Q: What does r2SCAN give for the (11-20) surface of Cu7La6Sb8 [R3]?
A: The surface energy is 0.90 J/m².

Q: What does r2SCAN give for the (13-1) surface of Bi5Ag6Cs12ICl36 [C2/m]?
A: The surface energy is 0.16 J/m².

Task: estimate the r2SCAN result for the (118) surface of GaPt4Mg [I4/mmm].
Answer: surface energy 1.42 J/m²

Q: What does r2SCAN give for the (110) surface of MnCu3S4 [P-43m]?
A: The surface energy is 0.56 J/m².